Computed values

[HSE06] rhombohedral LiBeSb (R3m): assured conduction-band density of states effective mass at the HSE06 level = 2.47 m₀, minimum vertical separation between the two lowest conduction bands near the CBM (HSE06, up to 5 eV) = 0.09 eV, limited electron density-of-states effective mass (HSE06) = 2.22 m₀